Simulation summary

| crystal | space group | system | functional | remark | result | experiment |
|---|---|---|---|---|---|---|
| VAlBO4 | No. 62 | double counting: following, bands: pbesol, kelvin: 600 | PBEsol+DMFT at 600 K | - | minimum of the magnetic-ion character at the VBM and at the CBM (DMFT, 0 if gapless or if the gap is set by a wide band) 87 % | - |
| cobalt gold telluride (CoAu2Te5) | No. 187 | - | r2SCAN+rVV10 | - | net magnetization 0.00 Bohr magnetons per atom | - |
| lanthanum indium nitride (La2In3N5) | No. 31 | - | r2SCAN | - | crystallographic density D_x 6.78 g cm⁻³; energy above the convex hull of competing phases 12 meV/atom; cohesive energy per atom 4.56 eV atom⁻¹ | - |
| tantalum manganese carbide (Ta12Mn12C5) | No. 216 | NM calculation | r2SCAN | - | enthalpy of formation -0.16 eV atom⁻¹ | - |
| BaHf5Sn3 | P-6m2 | - | r2SCAN | - | enthalpy of formation -0.24 eV atom⁻¹ | - |
| yttrium niobium palladium selenide (YNbPd2Se5) | No. 25 | - | r2SCAN+rVV10 | the magnetic order is undecided | maximum on-site magnetic moment 0.28 Bohr magnetons; magnetic polarization J 0.00 T; magnitude of the spin polarization at the Fermi level 0.00 %; energy of the lowest non-ferromagnetic order relative to the ferromagnetic state -3.6 meV per magnetic atom | - |
| titanium silicide (Ti8Si) | No. 164 | - | r2SCAN | - | cell volume per atom 16.4 Å³/atom | - |
| BeGeAs2 | I-42d | - | r2SCAN+rVV10 | - | cell volume per atom 19.6 Å³/atom | - |
| LiH | F-43m | - | r2SCAN+rVV10 | - | relative energy of the rock-salt structure -55 meV/atom | - |
| titanium manganese antimonide (Ti6MnSb) | No. 200 | - | PBEsol | - | B_0 121 GPa | - |
| thulium telluride (TmTe) | No. 109 | - | r2SCAN | - | B_0 69 GPa | TmTe (Fm-3m): bulk modulus 38 GPa (single crystal, 300 K, from (c11+2c12)/3) |
| TiFeAsSe2 | No. 12 | - | r2SCAN+rVV10 | - | maximum on-site magnetic moment 2.77 Bohr magnetons; magnetic polarization J 0.00 T; magnitude of the spin polarization at the Fermi level 0.00 %; energy of the lowest non-ferromagnetic order relative to the ferromagnetic state -15 meV per magnetic atom | - |
| VPtSbS6 | No. 2 | - | r2SCAN+rVV10 | - | maximum on-site magnetic moment 1.57 Bohr magnetons; magnetic polarization J 0.00 T; energy of the lowest non-ferromagnetic order relative to the ferromagnetic state -27 meV per magnetic atom | - |
| TiB4O8 | Pnma | - | HSE06 | - | enthalpy of formation -2.57 eV atom⁻¹ | - |
| ScAg3GeO5 | No. 166 | - | r2SCAN | - | enthalpy of formation -1.41 eV atom⁻¹ | - |
| CdSb4S4 | No. 164 | - | r2SCAN+D4 | - | shear modulus μ 16 GPa; Young's modulus (Y) 41 GPa | - |